DFT results

Mo(CO)6 adsorption on the bare alpha-quartz SiO2(0001) slab capped by siloxane bridges, coverage 0.70 per nm², intact by r2SCAN+rVV10 → shortest adsorbate-surface O···O contact (non-bonded) 3.04 Å